freestanding HfO2 membrane with (001) faces and 6 cation layers, derived from the antipolar orthorhombic Pbca polymorph, indexed on a 10.0 × 5.2 × 5.0 Å cell, bare, doped with 2 N for O and 1 O vacancy per 52 Å² cell, dopants in the outermost cation layer / r2SCAN+rVV10 (remark: not checked against measurements) / mean N–cation coordination number: 4 / mean N bond distance: 2.115 angstrom / mean N Bader charge: -1.67 e / minimum N–N separation: 2.65 angstrom / closest N-to-O-vacancy distance: 2.02 angstrom / average bond vector change in regions remote from the dopants: 0.00 angstrom